Calculations on the splitting of surface-bound CH3CH(CH3)OH into surface-bound CH3CH(CH2)OH and H on the iridium (111) surface already carrying 1.9 cyclopentadienyl ligands per square nanometer (1.61 nm² cell) with rev-vdW-DF2 (remark: this method missed its lab check on clean surfaces' barriers; the layer has a lower arrangement that the search missed; it binds differently on the clean surface; the clean surface's cell may differ in width) yield a ΔΔE_TS (covered − clean, each vs. gas phase) of 0.31 eV.
With r²SCAN+rVV10//rev-vdW-DF2, we obtain for the dissociation of adsorbed CH3CH2I to adsorbed C2H5 and I on Rh(111) with 1.9 preadsorbed acetylacetonate ligands per nm² (1.57 nm² cell, acac: acetylacetonate) (remark: the same calculation in rev-vdW-DF2 missed its lab check on clean surfaces' barriers; the slab's lower magnetic state isn't used; the clean surface's cell may differ in width) a ΔΔE_TS (covered − clean, each vs. gas phase) of 0.21 eV.
With r²SCAN+rVV10//rev-vdW-DF2, we obtain for the dissociation of adsorbed MoO2F2 into adsorbed MoOF2 and O on C2H5-precovered Mo(110) (3.6 C2H5 per nm²) (1.12 nm² cell) (remark: the same calculation in rev-vdW-DF2 missed its lab check on clean surfaces' barriers; the layer rearranges into a higher form than its reference, and a lower one may exist; the clean surface was searched harder than the layer) a ΔΔE_TS (covered − clean, each vs. gas phase) of 0.17 eV.
With RPBE//rev-vdW-DF2, we obtain for the reaction SiH3N(CH3)2* → N(CH3)2* + SiH3* on Co/Si-terminated CoSi(100) precovered with 8.5 Cl per nm² (1.17 nm² cell) (remark: the surface itself rearranges; the layer rearranges into a higher form than its reference, and a lower one may exist; a lower path, on which other bonds change too, may exist; only an estimate, as no saddle converged; it binds differently on the clean surface) a ΔΔE_TS (covered − clean, each vs. gas phase) of 5.41 eV.
With r²SCAN+rVV10//rev-vdW-DF2, we obtain for the reaction RuCp2* → Ru(Cp)* + (Cp)* on Ru(10-15) precovered with 11.8 H per nm² (1.69 nm² cell) (remark: the same calculation in rev-vdW-DF2 missed its lab check on clean surfaces' barriers; it binds differently on the clean surface) a ΔΔE_TS (covered − clean, each vs. gas phase) of 1.34 eV.
Calculations on the reaction Si3H8* → SiH3SiH2* + SiH3* on Ni/Si-terminated NiSi(111) precovered with 1.9 (EtCp) per nm² (1.54 nm² cell) with r²SCAN+rVV10//rev-vdW-DF2 (remark: the same calculation in rev-vdW-DF2 missed its lab check on clean surfaces' barriers; the barrier may be too high, as the path starts above the reactants' lowest state; the saddle has no imaginary mode on a rigid slab; an earlier saddle may be higher; the clean surface's value is doubtful; the clean surface's cell may differ in width) yield a ΔΔE_TS (covered − clean, each vs. gas phase) of 0.24 eV.
With rev-vdW-DF2, we obtain for the reaction SiH4* + F* → SiH3* + HF* on Si-terminated NbSi2(10-12) precovered with 16.3 F per nm² (1.53 nm² cell) (remark: this method missed its lab check on clean surfaces' barriers; the layer has a lower arrangement that the search missed; the surface itself rearranges; the layer rearranges into a higher form than its reference, and a lower one may exist; may include a further rebuilding of the surface; only an estimate, as no saddle converged; it binds differently on the clean surface) a ΔΔE_TS (covered − clean, each vs. gas phase) of 2.17 eV.
With r²SCAN+rVV10//rev-vdW-DF2, we obtain for the reaction Ru(CO)4* → Ru(CO)3* + CO* on Ru/Si-terminated CsCl-type RuSi(110) precovered with 16.5 Ru per nm² (0.97 nm² cell) (remark: the same calculation in rev-vdW-DF2 missed its lab check on clean surfaces' barriers; the program warned about an electronic state; the clean surface's value is doubtful) a ΔΔE_TS (covered − clean, each vs. gas phase) of -2.98 eV.
Calculations on Cl transfer to the surface (SiHCl3* → SiHCl2* + Cl*) on the Si-terminated Mo3Si(110) slab with a preadsorbed I layer of 5.9 atoms nm⁻² (1.35 nm² cell) with optB88-vdW//rev-vdW-DF2 (remark: the same calculation in rev-vdW-DF2 missed its lab check on clean surfaces' barriers; the layer rearranges into a higher form than its reference, and a lower one may exist; only an estimate, as no saddle converged; it binds differently on the clean surface; the clean surface's value is doubtful) yield a ΔΔE_TS (covered − clean, each vs. gas phase) of 2.20 eV.
With r²SCAN+rVV10//rev-vdW-DF2, we obtain for surface Al(CH3)2Cl splitting into Al(CH3)Cl and CH3, all adsorbed, on Al/Sc-terminated Al3Sc(111) precovered with 8.6 CH3 per nm² (1.16 nm² cell) (remark: the same calculation in rev-vdW-DF2 missed its lab check on clean surfaces' barriers; it binds differently on the clean surface) a ΔΔE_TS (covered − clean, each vs. gas phase) of 2.61 eV.
With optB88-vdW//rev-vdW-DF2, we obtain for the reaction MoH2Cp2* → MoH2(cyclo[CCHCHCHCH])(Cp)* + H* on Si-terminated tetragonal MoSi2(112) precovered with 7.3 H per nm² (1.65 nm² cell) (remark: the same calculation in rev-vdW-DF2 missed its lab check on clean surfaces' barriers; the clean surface's value is doubtful) a ΔΔE_TS (covered − clean, each vs. gas phase) of -0.07 eV.
Calculations on the reaction Si2Cl6* → 2 SiCl3* on Ni-terminated δ-Ni2Si(100) (axes b < a < c) precovered with 3.8 Cl per nm² (1.05 nm² cell) with r²SCAN+rVV10//rev-vdW-DF2 (remark: the same calculation in rev-vdW-DF2 missed its lab check on clean surfaces' barriers; the barrier may be too high, as the path starts above the reactants' lowest state; the surface itself rearranges; the layer rearranges into a higher form than its reference, and a lower one may exist; only an estimate, as no saddle converged; the clean surface's value is doubtful) yield a ΔΔE_TS (covered − clean, each vs. gas phase) of -0.11 eV.